Simulation summary

Task: estimate the r²SCAN+rVV10 result for Pt2IrO6 in C2/m, No. 12.
Answer: average Pt Bader charge 1.61 e, average Ir Bader charge 1.78 e and average O Bader charge -0.83 e

Task: estimate the r2SCAN result for Ni2RhAu in P4/mmm.
Answer: net magnetic moment μ 0.64 μB per atom

Task: estimate the r2SCAN result for CuZnW2O8 in P1.
Answer: bulk elastic modulus 124 GPa

Q: What does r²SCAN+rVV10 give for CsScPuBr6 in C2?
A: The unsigned on-site spin magnetic moment (Sc, w/ SOC) is 0.34 Bohr magnetons, the unsigned on-site spin magnetic moment (Pu, w/ SOC) is 5.02 Bohr magnetons and the net spin magnetisation including spin-orbit coupling is 5.86 μB per formula unit.

Task: estimate the r²SCAN+rVV10 result for iodine(III) fluoride in Pnma, No. 62.
Answer: b-axis electron effective mass 0.73 mₑ, effective electron mass in the a direction 1.9 mₑ and electron effective mass me* along the c direction 1.9 mₑ

Q: What does r²SCAN+rVV10 give for Ra2Cu2ThSe5 in C2/m, No. 12?
A: The average Ra Bader charge is 1.48 e, the average Cu Bader charge is 0.33 e, the average Th Bader charge is 2.18 e and the average Se Bader charge is -1.16 e.

Q: What does r2SCAN give for La2PtAg in P21/m?
A: The Re(ε) at 633 nm is -4.6 and the imaginary permittivity ε″ at 633 nm is 11.

Task: estimate the r²SCAN+U result for RaMnOsO6 in C2, No. 5.
Answer: ΔE to next VB (same spin) 0.37 eV

Task: estimate the r²SCAN shifted to the HSE06 gap result for lanthanum yttrium sulfide in Pnma, No. 62.
Answer: calculated absorption onset energy minus bandgap 0.83 eV, threshold energy for direct absorption of 10 per micrometer 3.14 eV, α at 589 nm (direct transitions only) 0.73 per μm and limiting efficiency of a 0.5-micrometre-thick solar cell based on the direct absorption spectrum 11.7 %

Task: estimate the r2SCAN result for Y5Ir4Si14 in P2_1/c, No. 14.
Answer: avg. Bader vol. (Y) 14.7 Å³, avg. Bader vol. (Ir) 22.8 Å³ and avg. Bader vol. (Si) 16.7 Å³

Task: estimate the r2SCAN result for Sr3P6O6N8 in P-3, No. 147.
Answer: electron effective mass m* 0.76 mₑ

Task: estimate the r²SCAN+rVV10 result for C4H3BF2LiNO4 in Pnma, No. 62.
Answer: energy above the ground-state hull 183 meV per atom, cohesive energy of the solid 5.26 eV/atom and density ρ 1.76 g cm⁻³

Task: estimate the r²SCAN+rVV10 result for C7H11N3O2S in P-1, No. 2.
Answer: electron effective mass me* (4° off the b-axis) 3.2 mₑ, electron eff. mass (4° off the (100) normal) 5.8 mₑ and electron effective mass along a direction 11° from [001] 23 mₑ

Q: What does r2SCAN give for LaRh5Ge2 in Immm, No. 71?
A: The avg. Bader vol. (La) is 20.5 Å³, the avg. Bader vol. (Rh) is 17.4 Å³ and the avg. Bader vol. (Ge) is 13.3 Å³.

Q: What does r2SCAN give for Cr5P4 in I4/m, No. 87 (remark: metallic, and in good metals electrons carry most of the heat)?
A: The B/G ratio is 0.94, the speed of sound (longitudinal) is 5.69 km s⁻¹, the transverse elastic wave velocity vt is 3.78 km s⁻¹, the average acoustic velocity is 4.13 km s⁻¹, the θ_Debye is 504 K and the amorphous limit of the lattice thermal conductivity is 1.2 W m-1 K-1.

Q: What does r2SCAN give for PuAl4 in Imma, No. 74?
A: The avg. Bader vol. (Pu) is 22.5 Å³ and the avg. Bader vol. (Al) is 17.9 Å³.

Task: estimate the r2SCAN result for Sr3PdGe3 in C2/m, No. 12.
Answer: average Sr Bader charge 1.35 e, average Pd Bader charge -0.90 e and average Ge Bader charge -1.05 e

Task: estimate the r²SCAN+rVV10 result for Mg6IrBi2 in Immm, No. 71.
Answer: avg. Bader vol. (Mg) 8.2 Å³, avg. Bader vol. (Ir) 60.1 Å³ and avg. Bader vol. (Bi) 57.8 Å³

Task: estimate the r2SCAN result for ScMnRu2C in P4/mmm, No. 123.
Answer: net magnetic moment μ 0.00 μB per atom

Q: What does r2SCAN give for TiW7 in Im-3m?
A: The ε″ (interband, 0.5 eV) is 66, the ε″ (interband, 0.75 eV) is 36, the ε″ (interband, 1 eV) is 33, the ε″ (interband, 1.25 eV) is 33, the ε″ (interband, 1.5 eV) is 34 and the ε″ (interband, 2 eV) is 25.

Task: estimate the r2SCAN result for Sc2Au4Al3 in Cmce, No. 64.
Answer: atomic volume 17.9 Å³/atom

Q: What does r²SCAN+U give for ZnCoO(PO4) in P-1, No. 2?
A: The maximum spin moment within an atomic sphere is 2.92 Bohr magnetons.

Task: estimate the r2SCAN result for Ba6AuGa2N in P2_1/c, No. 14.
Answer: atomic volume 38.1 Å³/atom

Task: estimate the r2SCAN result for low-temperature phase manganese bismuthide.
Answer: number of electrons in occupied 3d states per Mn atom 5.5, occupied Mn 3d band centre relative to EF -3.62 eV, number of electrons in occupied 6s states per Bi atom 1.9, occupied Bi 6s band centre relative to EF -11.27 eV, number of electrons in occupied 6p states per Bi atom 3.8 and occupied Bi 6p band centre relative to EF -2.95 eV